Cu2SnSe2S (Cmc21) by hybrid DFT (HSE06) → volume 22.5 Å³ per atom
SrHo8Cu8Pb7 (Fmm2) by DFT (r2SCAN) → volume 22.6 Å³ per atom